DFT results

When K₃SbSe₄ [R3c] is calculated with r2SCAN meta-GGA, the r2SCAN electronic dielectric constant is 4.41.
When Ag₃CuS₂ [I4₁/a] is calculated with r2SCAN meta-GGA, the r2SCAN electronic dielectric constant is 8.74.
We ran r2SCAN meta-GGA on InSbO₄ [P2/c] and found that its r2SCAN electronic dielectric constant is 4.18.
When HfGeO₄ [I4₁/amd] is calculated with r2SCAN meta-GGA, the r2SCAN electronic dielectric constant is 4.00.
We ran r2SCAN meta-GGA on Si and found that its r2SCAN electronic dielectric constant is 11.71. When it is measured, the electronic permittivity is 11.6 (single crystal, n squared in transparent region below 1.1 eV).
When Mg₃In₂S₆ [R3] is calculated with r2SCAN meta-GGA, the r2SCAN electronic dielectric constant is 4.44.
We ran r2SCAN meta-GGA on Cd₂Si₂AsP₃ [C2] and found that its r2SCAN electronic dielectric constant is 10.01.
When YZnPO [R-3m] is calculated with r2SCAN meta-GGA, the r2SCAN electronic dielectric constant is 7.65.